DFT results

Q: What does DFT-LDA give for polar orthorhombic HfO2 with Ti substituting for 6.25% of the cations (relaxed lattice parameters and positions (zero stress), one Hf30Ti2O64 SQS, no configurational averaging) (remark: not checked against measurements)?
A: The lattice constant a is 5.170 Å, the lattice constant b is 4.958 Å and the lattice constant c is 4.982 Å.

Q: What does r2SCAN ΔSCF on r2SCAN+rVV10 geometries give for a C atom (bonded to O and 2 C, and to Ru of the surface) of intact adsorbed hexafluoroacetylacetone (enol) on Ru(0001), with a quarter layer of O in hcp hollows (2×2) (coverage 0.99 per nm²) (remark: not checked against measurements)?
A: The core-level C 1s binding-energy shift (relative to C bonded to O and 2 C in gaseous Hhfac, 1.23, 1.43 and 1.54 Å from its heavy neighbours, after adding the adsorbate-free surface's work function) is -3.87 eV, the initial-state part of the C 1s shift (relative to C bonded to O and 2 C in gaseous Hhfac, 1.23, 1.43 and 1.54 Å from its heavy neighbours, after adding the adsorbate-free surface's work function) is -0.71 eV and the final-state (screening) part of the C 1s shift (relative to C bonded to O and 2 C in gaseous Hhfac, 1.23, 1.43 and 1.54 Å from its heavy neighbours, after adding the adsorbate-free surface's work function) is -3.16 eV.

Q: What does RPBE give for a regular Si-O bond near the interface of amorphous SiO2 on amorphous InGaZnO4 (model 2) (0.8 Å into the amorphous SiO2 from interface 2, total charge 0, reaction: Si-O + H2O → Si-OH + H-O) (remark: one path at one site in one model; an end point may not be fully relaxed; more than one step, with one saddle converged; the path dips below its end; no saddle lies above both ends; not checked against measurements)?
A: The reverse barrier is 0.00 eV.

Q: What does ωB97X-D3(BJ) give for gaseous HfEt(NMe2)⁻ (doublet, anion of: (dimethylamido)(ethyl)hafnium) (remark: more diffuse functions might bind the anion more)?
A: The Hf-C distance (center to ligand) is 2.237 Å, the Hf-N distance is 2.068 Å and the C-Hf-N angle is 130 degrees.